First-principles data

ZnCu4O3 in Pmmm, #47 by DFT-r2SCAN → density ρ 6.79 g/cm3, energy relative to competing phases 67 meV per atom, cohesive energy per atom 3.92 eV atom⁻¹, density of states at the Fermi level 0.13 per eV per atom
PbSb2Te4 in P-3m1, #164, no spin by DFT-r2SCAN → density ρ 6.66 g/cm3, cohesive energy per atom 2.65 eV atom⁻¹, density of states at the Fermi level 0.002 per eV per atom